With LDA, we obtain for C replacing B (CB) in In2Ga2BAs5 (space group I-4m2) (1 out of 5) (remark: doubtful: it includes the strain energy of another functional's geometry) a substitution energy of 2.91 eV.
With HSE, we obtain for a neutral missing Cu atom (VCu) (site 4 of 4) in HfZrCu6 (space group Pmm2) (32-atom supercell, referenced to the pure elements) (remark: doubtful: it includes the strain energy of another functional's geometry) a defect formation enthalpy ΔHf of 0.85 eV.
With HSEsol, we obtain for the (100) face of ThIrSi3 (space group I4mm) (t_film = 4.2 Å) a workfunction of 4.56 eV.
With GGA-PBEsol, we obtain for Sr5PbTe6 (space group P-31m) a compression modulus of 36 GPa.
With PET-OMat-S (machine-learned potential), we obtain for Ga replacing Pt (GaPt) (next to 3 Se and 3 Te) in Pt5Se6Te4 (space group P-3m1) (1 out of 20) (remark: doubtful: it includes the strain energy of another functional's geometry) a substitution energy of 0.41 eV.
Calculations on Ni replacing Co (NiCo) in Ca2CoC2N2 (space group C2/c) (1 out of 4) with GGA-PBEsol (remark: doubtful: it relaxed to a cell whose proportions differ from the given one's by over 8%) yield a substitution energy of 0.49 eV.
With GGA-PBEsol, we obtain for Ga2AlB5N8 (space group R3m) a compression modulus of 273 GPa.
With GGA-PBEsol, we obtain for a neutral P vacancy (site 1 of 6) in Ga2B5P6Sb (space group R3m) (42-atom cell, from the pure elements) (remark: doubtful: a label or description may not fit the structure that was computed) a defect formation enthalpy ΔHf of 2.25 eV.